Calculated properties

Calculations on RbSnInBr4Cl2 (C2, no. 5) with vdW-DF-cx (remark: doubtful: the cell and its end members may not have kept one structure) yield an energy of mixing from RbSnInCl6 and RbSnInBr6 in the P312 structure of -0.121 meV/atom.